Simulation summary

compound  symmetry  system  theory  remark  result
ordered In0.2Ga0.8As0.2Sb0.8  R3m  -  PET-OMat-S (machine-learned potential)  -  lowest Γ-point phonon frequency excluding acoustic modes (imaginary reported as negative) 28.82 1/cm
ordered Sn0.25Si0.25Ge0.5  P3m1  (0001) biaxial strain, ε = +3%  PET-OMAD-S (machine-learned potential)  -  lowest Γ-point phonon frequency excluding acoustic modes (imaginary reported as negative) 54.61 1/cm
Sc2BiLaO6  P4/mmm  -  SevenNet-l3i5 (machine-learned potential)  -  lowest Γ-point phonon frequency excluding acoustic modes (imaginary reported as negative) -210.6 1/cm
Cd2SrSb2  P-3m1  -  SevenNet-l3i5 (machine-learned potential)  -  lowest Γ-point phonon frequency excluding acoustic modes (imaginary reported as negative) 38.10 1/cm
InGaAl2N4  Pm  +0.75% uniaxial strain along [100]  GGA-PBEsol  -  lowest Γ-point phonon frequency excluding acoustic modes (imaginary reported as negative) 115.3 1/cm; direction-averaged optical dielectric constant 5.670; mean long-wavelength refractive index 2.381
GaAlAsSb  R3m  -  GGA-PBEsol  -  lowest Γ-point phonon frequency excluding acoustic modes (imaginary reported as negative) 48.13 1/cm
ordered AlP0.5As0.5  R3m  (0001) biaxial strain, ε = -1.2%  GFN1-xTB (tight binding)  -  lowest Γ-point phonon frequency excluding acoustic modes (imaginary reported as negative) 64.67 1/cm
Li2ScAlO4  P-3m1  -  rigid-ion Morse (force field)  -  lowest Γ-point phonon frequency excluding acoustic modes (imaginary reported as negative) -137.5 1/cm
magnesite (magnesium carbonate)  R-3c  under 5 GPa pressure  MACE-MPA-0 (machine-learned potential)  -  lowest Γ-point phonon frequency excluding acoustic modes (imaginary reported as negative) 211.0 1/cm
tetragonal strontium titanium oxide  -  (001) biaxial strain, ε = -1%  rigid-ion Morse (force field)  doubtful  lowest Γ-point phonon frequency excluding acoustic modes (imaginary reported as negative) 171.7 1/cm
ordered Mg0.5Cd0.5Te  P3m1  -  GGA-PBEsol  -  lowest Γ-point phonon frequency excluding acoustic modes (imaginary reported as negative) 30.90 1/cm
ordered PbZr0.5Ti0.5O3  P4/mmm  -  SevenNet-0 (machine-learned potential)  -  lowest Γ-point phonon frequency excluding acoustic modes (imaginary reported as negative) -223.9 1/cm